Simulation summary

Compound  System  Theory  Remark  Result
clean Si-Co-Si trilayer-terminated CoSi2(111)  O atom (in CHO; bonded to C, and to Si of the surface) of reacted HCOOH (split into OH (on Si) and CHO (on Co and Si)), coverage 0.91 per nm²  r²SCAN on r²SCAN+rVV10 geometries  other products may be lower  atoms-in-molecules (AIM) charge on O in the ground state -1.31 e; q_Bader(O) with the core hole (hole charge included) -0.83 e; adsorbate's uptake of Bader electrons in response to core ionisation (overstates the charge transfer) 0.75
substitutional F on the O site in amorphous In-Ga-O (In:Ga = 1:1)  at an O site originally bonded to In at 2.05 Å, In at 2.06 Å, In at 2.09 Å  HISS  a learned potential made the glass; not checked against measurements; one site in one model  ΔE_rxn of O vacancy filling (½F2 reference, charge 0 → +1, EF = EC, negative when favored) -3.89 eV; ΔE_rxn of O vacancy filling (½F2 reference, charge +2 → +1, EF = EC, negative when favored) -6.02 eV